Calculated properties

Q: What does ωB97M-V/SMD//B3LYP-D4 give for the third transition state in the aqueous cleavage of the Si-H bond of SiH3-H by OH⁻ with N(CH3)4⁺ (3 further explicit waters, etchant at 1 mol/L, its parts already together, associative path; at this point: H transfer)?
A: The intrinsic atomic orbital (IAO) charge on the Si center is 1.01 e and the IAO partial charge of the leaving hydrogen atom is -0.45 e.

Q: What does ωB97M-V/SMD//B3LYP-D4 give for the intermediate in the aqueous cleavage of the Si-Sb bond of SiH2(OH)-SbH2 (a cluster model of antimony-doped silicon) by OH⁻ with N(CH3)4⁺ (3 further explicit waters, etchant at 1 mol/L, its parts already together, direct path with no adduct; at this point: with the bond broken and a new group on the center)?
A: The intrinsic atomic orbital (IAO) charge on the Si center is 1.36 e and the IAO partial charge of the leaving antimony atom is -0.57 e.

Task: estimate the ωB97M-V/SMD//B3LYP-D4 result for the second intermediate in the aqueous cleavage of the Si-Ge bond of Si(OH)3-Ge(GeH3)3 (a cluster model of SiGe) by HF2⁻ (3 further explicit waters, etchant at 1 mol/L, associative path; at this point: with the bond broken and a new group on the center).
Answer: intrinsic atomic orbital (IAO) charge on the Si center 1.99 e, IAO partial charge of the leaving germanium atom -0.42 e and Wiberg bond order of the new Si–F bond 0.61

Q: What does ωB97M-V/SMD//B3LYP-D4 give for the fourth intermediate in the aqueous cleavage of the Si-Si bond of SiH2(NH2)-SiH3 (a cluster model of silicon-rich nitride) by F⁻ (3 further explicit waters, etchant at 1 mol/L, associative path; at this point: with the bond broken and a new group on the center)?
A: The intrinsic atomic orbital (IAO) charge on the Si center is 1.39 e and the IAO partial charge of the leaving silicon atom is -0.31 e.

Task: estimate the ωB97M-V/SMD//B3LYP-D4 result for the third intermediate of the wet etch of SiGe by aqueous HF2⁻, for cleavage of the Si-Ge bond of the cluster SiF3-Ge(SiH3)3 (3 further explicit waters, etchant at 1 mol/L, associative path; at this point: with the bond broken and a new group on the center).
Answer: intrinsic atomic orbital (IAO) charge on the Si center 2.10 e and IAO partial charge of the leaving germanium atom -0.58 e

Task: estimate the ωB97M-V/SMD//B3LYP-D4 result for the second intermediate in the aqueous cleavage of the Si-Si bond of SiH2F-SiH3 (a cluster model of silicon) by water (helped by NH3) (3 further explicit waters, etchant at 1 mol/L, associative path; at this point: with the bond broken and a new group on the center).
Answer: intrinsic atomic orbital (IAO) charge on the Si center 1.42 e, IAO partial charge of the leaving silicon atom -0.19 e and Wiberg bond order of the new Si–O bond 0.83

Task: estimate the ωB97M-V/SMD//B3LYP-D4 result for the second intermediate along the reaction coordinate for Si–Ge cleavage by OH⁻ in water (SiGe modeled as a Si(GeH3)(OH)2-GeH3 cluster) (4 further explicit waters, etchant at 1 mol/L, associative path; at this point: with the bond broken and a new group on the center).
Answer: intrinsic atomic orbital (IAO) charge on the Si center 1.54 e and IAO partial charge of the leaving germanium atom -0.37 e